[MACE-MPA-0 (machine-learned potential)] ScInN2 in P3m1: stiffness matrix element C44 = 42.95 GPa, Poisson's ratio (Voigt–Reuss–Hill average) = 0.322, longitudinal acoustic velocity (polycrystalline average) = 5.759 km s⁻¹, polycrystalline shear wave velocity = 2.951 km s⁻¹, θ_D from elastic constants = 397.1 K
[MACE-MPA-0+D3(BJ) (machine-learned potential)] Cd2Zn5O7 in R3m, rhombohedral: stiffness matrix element C44 = 21.57 GPa
[MACE-MPA-0 (machine-learned potential)] Ta2Nb4C3N3 in P3m1: stiffness matrix element C44 = 133.9 GPa
[MACE-MPA-0 (machine-learned potential)] ZnCd5S2Se4 in R3, rhombohedral: stiffness matrix element C44 = 13.39 GPa, maximum phonon frequency at Γ (simulation cell) = 250.5 cm-1, enthalpy of mixing ΔH_mix from the R3 end members Cd3SSe2 and Zn3SSe2 = 1.544 meV atom⁻¹, Poisson's ratio (Voigt–Reuss–Hill average) = 0.344, longitudinal acoustic velocity (polycrystalline average) = 3.611 km s⁻¹, polycrystalline shear wave velocity = 1.761 km s⁻¹
[MACE-MPA-0 (machine-learned potential)] TiCo2Al2 in I4mm, tetragonal: stiffness matrix element C44 = 82.88 GPa
[PBE+D3(BJ)] Al4B4N4As3P in P-6m2, hexagonal (remark: doubtful): stiffness matrix element C44 = 9.67 GPa, Poisson's ratio (Voigt–Reuss–Hill average) = 0.248
[PBE] TiCuAl in P3m1, trigonal (remark: doubtful): stiffness matrix element C44 = 38.49 GPa, Poisson's ratio (Voigt–Reuss–Hill average) = 0.336
[PET-OMat-S (machine-learned potential)] TaMo3N4 in P-6m2, hexagonal: stiffness matrix element C44 = 237.3 GPa, Poisson's ratio (Voigt–Reuss–Hill average) = 0.241
[SevenNet-l3i5 (machine-learned potential)] LaAgF4 in R-3m: stiffness matrix element C44 = 8.61 GPa, Poisson's ratio (Voigt–Reuss–Hill average) = 0.375, longitudinal acoustic velocity (polycrystalline average) = 3.834 km s⁻¹, polycrystalline shear wave velocity = 1.713 km s⁻¹, θ_D from elastic constants = 223.4 K
[PET-OMat-S (machine-learned potential)] HfZr2WO8 in P-4m2, tetragonal: stiffness matrix element C44 = 54.76 GPa, maximum phonon frequency at Γ (simulation cell) = 661.0 cm-1, enthalpy of mixing ΔH_mix from the P-4m2 end members Hf3WO8 and Zr3WO8 = 0.551 meV atom⁻¹, Poisson's ratio (Voigt–Reuss–Hill average) = 0.284, longitudinal acoustic velocity (polycrystalline average) = 6.112 km s⁻¹, polycrystalline shear wave velocity = 3.359 km s⁻¹
[MACE-MPA-0 (machine-learned potential)] ordered Mg0.5Zn0.5SnO3 in R3, rhombohedral: stiffness matrix element C44 = 43.07 GPa, Poisson's ratio (Voigt–Reuss–Hill average) = 0.326, longitudinal acoustic velocity (polycrystalline average) = 6.131 km s⁻¹, polycrystalline shear wave velocity = 3.113 km s⁻¹, θ_D from elastic constants = 456.3 K
[PET-OMAD-S+D3(BJ) (machine-learned potential)] BiSbSeTe2 in R3m, rhombohedral: stiffness matrix element C44 = 36.62 GPa, Poisson's ratio (Voigt–Reuss–Hill average) = 0.297
[MACE-MPA-0 (machine-learned potential)] InAlGa2O6 in R3: stiffness matrix element C44 = 72.32 GPa, maximum phonon frequency at Γ (simulation cell) = 644.2 cm-1, enthalpy of mixing ΔH_mix from the R3 end members InAl3O6 and InGa3O6 = -0.270 meV atom⁻¹, Poisson's ratio (Voigt–Reuss–Hill average) = 0.307, longitudinal acoustic velocity (polycrystalline average) = 7.013 km s⁻¹, polycrystalline shear wave velocity = 3.704 km s⁻¹
[PET-MAD-S 1.6 (machine-learned potential)] ZrTaNb2N4 in P3m1, trigonal: stiffness matrix element C44 = 171.8 GPa
[MACE-MPA-0 (machine-learned potential)] ZnSiO3 in R32, rhombohedral: stiffness matrix element C44 = 78.80 GPa, Poisson's ratio (Voigt–Reuss–Hill average) = 0.332, longitudinal acoustic velocity (polycrystalline average) = 7.756 km s⁻¹, polycrystalline shear wave velocity = 3.893 km s⁻¹, θ_D from elastic constants = 620.8 K
[PET-OMat-S+D3(BJ) (machine-learned potential)] ordered In0.5Al0.375Ga0.125S0.25Se0.75 in P3m1, trigonal: stiffness matrix element C44 = 10.43 GPa, maximum phonon frequency at Γ (simulation cell) = 372.4 cm-1
[PET-OMAD-S (machine-learned potential)] phenacite-type Ge3N4: stiffness matrix element C44 = 64.47 GPa
[PBE+D3(BJ)] ordered InTe0.5S0.5 in P3m1, trigonal: stiffness matrix element C44 = 10.02 GPa
[EAM (force field)] Mo2Co in I4/mcm, tetragonal: stiffness matrix element C44 = 131.9 GPa
[PET-OMAD-S (machine-learned potential)] Al4C2Si in R-3m, rhombohedral: stiffness matrix element C44 = 71.52 GPa
[PBE] Li7Au2N3 in R-3m, rhombohedral: stiffness matrix element C44 = 23.24 GPa
[PBE] hafnon (HfSiO4): stiffness matrix element C44 = 105.2 GPa, Poisson's ratio (Voigt–Reuss–Hill average) = 0.291, longitudinal acoustic velocity (polycrystalline average) = 7.203 km s⁻¹, polycrystalline shear wave velocity = 3.912 km s⁻¹, θ_D from elastic constants = 583.1 K
[EAM (force field)] FeCoNi in I4mm: stiffness matrix element C44 = 109.3 GPa, Poisson's ratio (Voigt–Reuss–Hill average) = 0.338, longitudinal acoustic velocity (polycrystalline average) = 5.181 km s⁻¹, polycrystalline shear wave velocity = 2.561 km s⁻¹, θ_D from elastic constants = 382.5 K; vs lab value: FeCoNi (Fm-3m): Poisson's ratio 0.35 (polycrystal)
[MACE-MPA-0 (machine-learned potential)] Nb3CN2 in P-6m2, hexagonal: stiffness matrix element C44 = 81.93 GPa, Poisson's ratio (Voigt–Reuss–Hill average) = 0.340, longitudinal acoustic velocity (polycrystalline average) = 7.939 km s⁻¹, polycrystalline shear wave velocity = 3.913 km s⁻¹, θ_D from elastic constants = 584.9 K
[PET-OMAD-S+D3(BJ) (machine-learned potential)] InGaAl4N6 in R3: stiffness matrix element C44 = 83.77 GPa, maximum phonon frequency at Γ (simulation cell) = 730.1 cm-1, enthalpy of mixing ΔH_mix from the R3 end members GaAl2N3 and InAl2N3 = -2.787 meV atom⁻¹
[PET-OMat-S (machine-learned potential)] BaCuCoAs2 in I-4m2, tetragonal: stiffness matrix element C44 = 33.28 GPa
[PET-OMat-S (machine-learned potential)] AuAlTe2 in P3m1, trigonal: stiffness matrix element C44 = 10.48 GPa, Poisson's ratio (Voigt–Reuss–Hill average) = 0.395, longitudinal acoustic velocity (polycrystalline average) = 2.956 km s⁻¹, polycrystalline shear wave velocity = 1.232 km s⁻¹, θ_D from elastic constants = 131.2 K
[PET-OMAD-S+D3(BJ) (machine-learned potential)] ZrAsBr in P3m1: stiffness matrix element C44 = 16.13 GPa, Poisson's ratio (Voigt–Reuss–Hill average) = 0.219
[EAM (force field)] PdNi2 in P-3m1, trigonal: stiffness matrix element C44 = 46.98 GPa
[PET-OMat-S (machine-learned potential)] Hf2Ti2CN3 in R-3m, rhombohedral: stiffness matrix element C44 = 168.4 GPa
[GFN1-xTB (tight binding)] ordered Si0.5Ge0.125Sn0.375 in R3m, rhombohedral: stiffness matrix element C44 = 23.54 GPa, Poisson's ratio (Voigt–Reuss–Hill average) = 0.326, H_V (empirical estimate) = 3.789 GPa
[PBEsol] Ga2AlAsSb2 in P3m1: stiffness matrix element C44 = 28.70 GPa, Poisson's ratio (Voigt–Reuss–Hill average) = 0.266, H_V (empirical estimate) = 4.704 GPa, longitudinal acoustic velocity (polycrystalline average) = 4.424 km s⁻¹, polycrystalline shear wave velocity = 2.497 km s⁻¹, θ_D from elastic constants = 276.1 K